Simulation summary

PBEsol ΔSCF on r²SCAN+rVV10 geometries gives an O atom (bonded to P, and to Si of the surface) of intact adsorbed BuPO3H2 on dried amorphous SiO2 surface with strained, exposed Si and a free OH density of 1.4 nm⁻² (surface coverage 0.69 nm⁻²) (remark: its lab check passed, but had no case like this; one small patch, and a learned potential made the glass; the surface is metastable, as it has a lower form; at best metastable, as a reacted form is lower) an O 1s binding energy (referenced to the vacuum level of the adsorbate-free surface, calibrated to one measured line) of 539.05 eV and a binding energy offset of the oxygen 1s photoemission peak from the substrate's own peak of 0.87 eV.

PBEsol ΔSCF on r²SCAN+rVV10 geometries predicts that an O atom (in C6H18HfN3O3; bonded to C, O and Hf) of the adsorbed product of the step O-Hf(NMe2)3* + O3 → O-Hf(NMe2)2(NMeCH2-OOOH)* (earlier: Hf(NMe2)4 binds at O-H and loses NMe2 as HNMe2) on hydroxylated monoclinic HfO2(-111) surface (2.3 terminal OH/nm², 2.3 bridging OH/nm²) (surface coverage 0.76 nm⁻²) (remark: its lab check passed, but had no case like this; the product may have lower forms; less sure, as electrons probably drifted into a level that the hole pulls down) has an O 1s binding energy (referenced to the vacuum level of the adsorbate-free surface, calibrated to one measured line) of 538.35 eV and a binding energy offset of the oxygen 1s photoemission peak from the substrate's own peak of 3.00 eV.

r²SCAN ΔSCF on r²SCAN+rVV10 geometries predicts that an O atom (bonded to C) of intact adsorbed CoCp(CO)2 on amorphous Al2O3 with 7.2 F atoms/nm² (surface coverage 0.90 nm⁻²) (remark: its lab check passed, but had no case like this; one small patch, and a learned potential made the glass; the surface is metastable, as it has a lower form; a bond of the surface opens) has an O 1s binding energy (referenced to the vacuum level of the adsorbate-free surface, calibrated to one measured line) of 539.69 eV, a binding energy offset of the oxygen 1s photoemission peak from the substrate's own peak of 1.97 eV, an O 1s CLS in the initial-state approximation, relative to the substrate peak of 1.91 eV and an O 1s XPS shift due to final-state effects, measured from the substrate's own peak of 0.06 eV.

HSE06 ΔSCF on r²SCAN+rVV10 geometries predicts that a surface O atom (bonded to H and Ga, and to Zr of the adsorbate; donating an H bond to O; 1.1 Å below the adsorbate-free surface's top heavy atom) beside intact adsorbed ZrCp(NMe2)3 on a-InGaZnO4 functionalized with OH at 6.9 groups/nm² (surface coverage 0.86 nm⁻²) (remark: its lab check passed, but had no case like this; one small patch, and a learned potential made the glass; the surface is metastable, as it has a lower form; at best metastable, as a reacted form is lower) has an O 1s binding energy (referenced to the vacuum level of the adsorbate-free surface, calibrated to one measured line) of 536.36 eV and a binding energy offset of the oxygen 1s photoemission peak from the substrate's own peak of 1.82 eV.